{"compound": "HNMe2 adsorbed on bare monoclinic HfO2(001)", "system": "molecular adsorption, coverage 0.95 nm⁻²", "method": "r²SCAN+rVV10", "remark": "the surface is metastable, as it has a lower form", "d_min(N_ads-Hf_surf) [angstrom]": 2.33, "largest adsorption-induced change in C-N bond length [angstrom]": 0.029}